{"formula": "Sc₂GaN₃", "sg": "P3m1, trigonal", "case": "on the lattice of In2GaN3", "xc": "PBEsol", "⟨d_NN⟩ [Å]": 2.065, "average nearest-neighbor distance at the 4-coordinate Sc site [Å]": 2.115}
{"formula": "Ba₃ZrTi₂O₉", "sg": "Amm2, orthorhombic", "case": "+2% biaxial strain in the (001) plane, other dimensions held", "xc": "r²SCAN", "⟨d_NN⟩ [Å]": 2.137, "shortest Ti nearest-neighbour distance [Å]": 1.868, "longest Ti–neighbour distance in the first coordination sphere [Å]": 2.184}